Calculated properties

Hf1 Si4 Ti2 Zr1 (space group No. 6) ((001) in-plane biaxial strain of +1.2%) was studied in GGA-PBE, where its DOS within ~0.2 eV of E_F equals 0.293 states/eV per atom, its strain energy equals 3.865 meV/atom and its mean in-plane stress (negative in compression) equals 3.112 GPa.